Computed values

Compound	Symmetry	System	Method	ΔE_f [eV]
TiO2-II	Pbcn	neutral O vacancy, 24-atom cell, O-rich	MACE-MPA-0 (machine-learned potential)	4.93